Computed values

At the r2SCAN+rVV10 level, Cs₄HfTe₄ (I4̄2m) shows a magnitude of the Hf quadrupole coupling constant of 60.7 MHz, a highest pure quadrupole resonance frequency of hafnium of 13.0 MHz, a Vzz at the Te nucleus of 2.08 ×10²¹ V/m² and an electric field gradient asymmetry η at the tellurium nucleus of 0.04. According to r2SCAN+rVV10, BaHfSe₃ (P6₃/mmc) has a magnitude of the Hf quadrupole coupling constant of 1064 MHz, a highest pure quadrupole resonance frequency of hafnium of 228 MHz, a Vzz at the Se nucleus of -3.64 ×10²¹ V/m² and an electric field gradient asymmetry η at the selenium nucleus of 0.29. According to DFT-r2SCAN, Ag₆SbO₆ (P3̄1c) has a magnitude of the O quadrupole coupling constant of 3.95 MHz and a highest pure quadrupole resonance frequency of oxygen of 1.13 MHz. According to DFT-r2SCAN, BaCuAs₂ (Fmm2) has a magnitude of the Cu quadrupole coupling constant of 4.61 MHz and a highest pure quadrupole resonance frequency of copper of 2.55 MHz. At the r2SCAN+rVV10 level, Cs6SCl2 (Pnnm) shows a magnitude of the Cl quadrupole coupling constant of 0.419 MHz and a highest pure quadrupole resonance frequency of chlorine of 0.213 MHz. According to DFT-r2SCAN, HfPdSn (P6₃mc) has a magnitude of the Pd quadrupole coupling constant of 14.1 MHz, a highest pure quadrupole resonance frequency of palladium of 4.23 MHz, a Vzz at the Sn nucleus of 6.46 ×10²¹ V/m² and an electric field gradient asymmetry η at the tin nucleus of 0.00. According to r2SCAN+U+rVV10, NiCo3O8 (R-3m) has a magnitude of the Co quadrupole coupling constant of 137 MHz and a highest pure quadrupole resonance frequency of cobalt of 29.3 MHz. According to DFT-r2SCAN, Ca₃GaAlSn₂ (Imm2) has a magnitude of the Al quadrupole coupling constant of 5.28 MHz and a highest pure quadrupole resonance frequency of aluminum of 1.54 MHz. At the DFT-r2SCAN level, Ca₂ZrO₄ (Pbam) shows a magnitude of the Zr quadrupole coupling constant of 46.1 MHz and a highest pure quadrupole resonance frequency of zirconium of 12.6 MHz. According to DFT-r2SCAN, Nb3V3Pt2 (R32) has a magnitude of the V quadrupole coupling constant of 1.99 MHz and a highest pure quadrupole resonance frequency of vanadium of 0.425 MHz. According to DFT-r2SCAN, AlVO4 (C2221) has a magnitude of the V quadrupole coupling constant of 0.136 MHz and a highest pure quadrupole resonance frequency of vanadium of 0.028 MHz. At the DFT-r2SCAN level, SrCu₆Sb₂ (P4/mmm) shows a magnitude of the Sb quadrupole coupling constant of 209 MHz and a highest pure quadrupole resonance frequency of antimony of 62.7 MHz.